We ran r2SCANh on monoclinic Ag$_4$Ga$_3$Sb(SO$_4$)$_8$ (space group No. 12) and found that its calculated band-gap energy is 4.29 eV.

We ran r2SCAN on the (105) surface of Sr2Zn3As2O2 (space group I4/mmm) and found that its ionization potential is 3.65 eV.

We ran HSE06 on monoclinic potassium gadolinium palladium oxide (KGdPdO$_3$) (space group No. 12) and found that its maximum local magnetic moment is 6.86 Bohr magnetons, its net magnetization is 0.00 T and its energy change from FM to the most stable non-FM ordering is -1 meV per magnetic atom.

When tetragonal lanthanum tin oxide (LaSnO) (space group No. 129) is calculated with r2SCAN+rVV10, the ΔH$_f$ is -2.35 eV atom⁻¹.